Formula; Symmetry; Case; Theory; Remark; Result
Zr single atom + V_S(top) in free-standing 1T-TiS₂ monolayer; -; adatom binding site reached from the lower side; r²SCAN+rVV10; the atom pulls one of the sheet's from its place; "q_Bader(Zr) 1.67 e; distance of closest approach between Zr and S atoms 2.34 Å; distance of closest approach between Zr and Ti atoms 3.37 Å"
amorphous InZnO_x (In/Zn = 2/1); -; "O atom (bonded to 2 In and 1 Zn; 2.63 Å from the defect) at an O vacancy holding one H (charge +1; as H on metal; the missing O was bonded to 3 In and 1 Zn; nearest metals In at 2.1 Å, Zn at 2.4 Å, In at 2.6 Å, In at 2.7 Å and In at 3.0 Å)"; r²SCAN; "not checked against measurements; a learned potential made the glass; includes a lasting rearrangement of the glass; without the cell's charged background, about 0.2 eV higher per unit of positive charge; with the core hole its sign may differ"; "O 1s BE shift (initial state only) vs. mean O BE of the defect-free film 0.06 eV; initial-state O 1s core-level binding energy shift relative to the same atom in the defect-free structure -0.11 eV"
single Mn adatom at a close-packed step of V(110); -; -; r²SCAN+rVV10; "this method missed its lab check on barriers; functionals disagree on its spin"; "edge-diffusion activation barrier at the lower step edge (hop mechanism) 0.193 eV; saddle-point energy for hopping down the step relative to the terrace-diffusion saddle point 1.067 eV; ES barrier for descent by exchange, E_saddle(step) − E_saddle(terrace) 0.517 eV"
monoclinic Ga₂O₃; -; pair made of Zn incorporated on the Ga sublattice and Cl incorporated on the O sublattice, charge +1, spin 1/2, on the Ga site with 4 O at a mean 1.84 Å and the O site with 3 Ga at a mean 1.91 Å, about C1 symmetry, nucleus: Ga with 6 O at 1.92 to 2.08 Å, 2.01 Å from the atom with the most spin; DD-PBE0 on HSE06 geometries; the isotropic part lacks core polarization; "gallium-69 contact hyperfine constant -47.8 MHz; axial hyperfine coupling constant b of ⁶⁹Ga (with A∥ = a + 2b) -0.15 MHz"
Nb1 P1; I4₁md, #109; freestanding 0.67 nm (100) film, slab of 4 atomic layers, ordered N adlayer (2.6 atoms/nm²) on the top surface, 300 K, transport along [010]; r²SCAN; "not checked against measurements; magnetic here, unlike the bulk, perhaps spuriously; functionals differ widely on its moments"; "ballistic conductance per unit width for a Fermi level shift of -0.2 eV 2.70 G₀/nm; ballistic conductance per unit width for a Fermi level shift of -0.1 eV 2.90 G₀/nm; ballistic conductance per unit width for a Fermi level shift of +0.1 eV 2.68 G₀/nm; ballistic conductance per unit width for a Fermi level shift of +0.2 eV 2.90 G₀/nm"
reaction Al(Me-amd)(C2H5)* → Al(C2H5)* + Me-amd* on Al/Cu-terminated θ-CuAl2(101); -; Me-amd: N,N'-dimethylacetamidinate; harmonic transition-state theory on optB88-vdW//rev-vdW-DF2; "the same calculation in rev-vdW-DF2 missed its lab check on barriers; DFT didn't follow the whole path"; "log₁₀ of the forward rate constant kf (s⁻¹) at 200 °C 4.9; log₁₀ of the forward rate constant kf (s⁻¹) at 300 °C 6.3; log₁₀ of the forward rate constant kf (s⁻¹) at 400 °C 7.2; lg(k_rev/s⁻¹) at 300 °C, site-normalised, unit coverages 9.7"
monoclinic HfO₂(001) slab supported on non-crystalline SiO₂; -; "O atom (bonded to 4 Hf at 2.06 to 2.26 Å; 2.6 Å from the defect's centre; 2.4 Å into the monoclinic HfO2 from the interface) at an O vacancy (charge -2; 3.5 Å into the monoclinic HfO2 from the interface) in a stack"; PBEsol ΔSCF on HSE06 geometries; "atoms' shifts narrowly missed their lab check; one small model of the interface"; "O 1s XPS peak shift on the binding-energy scale, measured from the mean position inside the defect-free monoclinic-phase HfO₂ 0.21 eV; O 1s core-level shift in the initial-state approximation, referenced to the average over interior sites of defect-free m-HfO₂ 0.25 eV; O 1s final-state shift relative to the mean line of the defect-free monoclinic HfO₂ interior -0.04 eV"
Nb; Im3̄m, #229; freestanding 1.17 nm (110) film, slab of 5 atomic layers, ordered O adlayer (6.4 atoms/nm²) on the top surface, 300 K, transport along [001]; RPBE on rescaled r²SCAN geometries; not checked against measurements; "ballistic conductance per unit width for a Fermi level shift of -0.2 eV 21.1 G₀/nm; ballistic conductance per unit width for a Fermi level shift of -0.1 eV 20.0 G₀/nm; ballistic conductance per unit width for a Fermi level shift of +0.1 eV 19.5 G₀/nm; ballistic conductance per unit width for a Fermi level shift of +0.2 eV 19.2 G₀/nm"
Mg1 O1; -; Co incorporated on the Mg sublattice, defect charge +2, electron spin 1/2, symmetry close to trigonal D3d; DD-PBE0 on HSE06 geometries; -; "spin population summed over all Co atoms 1.32 electrons; spin population summed over all Mg atoms 0.01 electrons; spin population summed over all O atoms -0.33 electrons"
clean NiAl(110) surface; -; ordered monolayer of the carboxylic acid C13H10O2 (R-COOH → RCOO* + ½ H2, R = biphenyl-4-yl), packing density 4.33 molecules/nm², 2 per supercell; r²SCAN+rVV10 on rev-vdW-DF2 geometries; not checked against measurements; "grafting energy per molecule from the vapour onto the ungrafted surface (favourable when negative) -2.26 eV; work function of the surface without the monolayer 4.86 eV"
monoclinic HfO₂(1̄11) hydroxylated to 2.3 bridged and 2.3 terminal OH groups/nm²; -; "surface O atom (bonded to Hf, and to Sn of the adsorbate; accepting an H bond from O; level with the adsorbate-free surface's top heavy atom) beside the adsorbed product of the step O-H* + Sn(NMe2)4 → O-Sn(NMe2)3* + HNMe2, at a coverage of 0.76/nm²"; r²SCAN ΔSCF on r²SCAN+rVV10 geometries; "its lab check passed, but had no case like this; the product may have lower forms"; "O 1s BE (vs. E_vac of the adsorbate-free surface, one-point calibration to experiment) 534.82 eV; O 1s relative binding energy (substrate line set to zero) -0.38 eV; O 1s BE shift from the substrate line (initial-state part only) -0.41 eV; ΔBE_final(O 1s) vs. substrate peak 0.03 eV"
Ga1 Sb1; -; Nb incorporated on the Ga sublattice; DD-RSH-CAM; "an unsure finite-size correction; spin-orbit coupling matters here, and is left out; less sure for a partly filled d or f shell"; "(0/1-) defect level above the top of the valence band 0.75 eV; (0/1-) defect level below the bottom of the conduction band 0.26 eV"
a-Zr₂Al₂O₇; -; reaction Zr-O + H2 → Zr-H + H-O of one molecule with one Zr-O bond, mean value for 3 representative bonds; PBE0-D3(BJ) on r²SCAN+rVV10 geometries; "the same calculation in r2SCAN+rVV10 missed its lab check on reaction energies; a learned potential made the glass; the search is unsure in glasses with a metal; at some sites the attacked bond doesn't fully break"; energy of reaction from the separated gas molecule and glass, negative when energetically favored 1.61 eV
amorphous InGaO_x (In/Ga = 3/1); -; "In atom (with a share of the trapped electrons; neighbours O at 2.15, 2.17, 2.21 and 2.27 Å; nearest metal In at 3.02 Å; 1.74 Å from the defect) at an O vacancy holding one H (charge -1; as H on metal; the missing O was bonded to 4 In; nearest metals In at 1.7 Å, In at 2.3 Å, In at 2.4 Å, In at 2.7 Å and In at 3.2 Å)"; r²SCAN; "not checked against measurements; a learned potential made the glass; it may ionize in a larger cell; metals trap two of the electrons, and in HSE06 such forms are almost never as stable as charge +1; without the cell's charged background, about 0.2 eV higher per unit of positive charge; with the core hole its sign may differ"; "In 1s BE shift (initial state only) vs. mean In BE of the defect-free film 0.36 eV; initial-state In 1s core-level binding energy shift relative to the same atom in the defect-free structure 0.31 eV"
Si; -; pair made of S on a lattice site and As on a lattice site, charge 0, spin 1/2, about Cs symmetry, nucleus: As with 3 Si at 2.37 Å, part of the defect, 4.01 Å from the atom with the most spin; DD-PBE0 on HSE06 geometries; the cell is far too small for this state; "⁷⁵As nuclear quadrupole coupling constant -96.0 MHz; spin density integrated over the atom's Voronoi cell 0.007 electrons"
NH₂-terminated α-cristobalite SiO₂(101) at 4.9 NH₂ nm⁻²; -; etch step (*O)3Si(NH2) + H2O(g) → (*O)3Si(OH) + NH3(g) (H2O replacing NH2), 1.63 nm² supercell; r²SCAN+rVV10; the surface is metastable, as it has a lower form; "ZPE(TS) − ZPE(adsorbed reactant) -0.07 eV; zero-point energy difference, transition state minus isolated reactants 0.03 eV; ZPE(adsorbed reactant state) − ZPE(separated reactants) 0.1 eV; ΔE_ZPE (separated reactants → separated products) 0.03 eV"